r2SCAN gives MgSe$_2$Tl$_2$ (#164) an average volume per atom of 28.3 A^3/atom.

r²SCAN+rVV10 gives BaTeI (P21/c) an average volume per atom of 39.3 A^3/atom.

r²SCAN+rVV10 predicts that CuInSe$_4$Sn (#82) has an E$_{form}$ of -0.48 eV per atom.

HSE06 gives Ruddlesden-Popper Ba$_2$S$_4$Zr an average volume per atom of 27.8 A^3/atom.

r2SCAN gives AgBiCl$_6$Cs$_2$ double perovskite an electron density-of-states effective mass of 0.98 m0, a minimum directional electron effective mass of 0.39 m0, a maximum directional electron effective mass of 0.39 m0, a CB to CB+1 separation ΔE at the CBM k-point of 1.95 eV, a density of states effective mass of holes m$_{dh}$ of 1.25 m0 and a smallest principal effective mass of holes of 0.49 m0.

vdW-DF3-opt2 predicts that KNaRb (#129) has an average volume per atom of 65.7 A^3/atom.

r²SCAN+rVV10 with independent particles and HSE06's gap, at long wavelengths predicts that Ge$_2$O$_5$Rb$_2$ (#155) (gap: HSE06, wavelength: 589, thickness: 500) has an independent-particle refractive index in the long-wavelength limit of 1.59 and a static birefringence Δn (IPA) of 0.030.

HSE06 predicts that AsBeK (#12) has a low-frequency dielectric constant of 10.0.

r2SCAN gives Li$_2$NaPd$_3$ (#160) a magnetic moment of 0.00 μB/atom.

r²SCAN+rVV10 gives CaK$_2$SiTe$_4$ (#121) a pressure derivative of the average refractive index (dn/dP) of 56.16 10⁻³ per GPa, a highest AO figure of merit for longitudinal acoustic waves of 160.4 10⁻¹⁵ s³/kg and a highest value of the Brillouin figure n⁷p²/(ρv) of 1513.7 10⁻⁹ m² s/kg.

rev-vdW-DF2 predicts that ZrSnSe3 (P21/m) has a magnetic moment of 0.00 μB/atom.

r²SCAN+rVV10 predicts that LuAgTe2 (Cc) has a calculated minimum vertical gap between the valence and conduction bands of 1.25 eV.